DFT results

Task: estimate the DD-PBE0 result for the O-site Cl dopant in low-density a-InGaZnO4 (5.24 g/cc) (O site originally coordinated by two Zn at 1.99 and 2.00 Å and two In at 2.05 and 2.16 Å) (remark: a learned potential made the glass; not checked against measurements; one site in one model; the ion has left its site, so it's more like an interstitial near a neutral vacancy; includes a lasting rearrangement of the glass).
Answer: transition level (-1/+1) below E_c -0.20 eV